DFT results

Mg–V<sub>O</sub> pair (threefold O site) in HfO<sub>2</sub> at Δμ(O) = −3 eV | HSE06 (remark: Fermi level 2 eV below the conduction edge) | formation energy of the defect 2.04 eV
fourfold vacancy beside two Ti in ZrO2 at Δμ(O) = −4.15 eV | VASP (PBEsol, Makov-Payne) (remark: Fermi level 2 eV below the conduction edge) | formation energy of the defect 0.00159 eV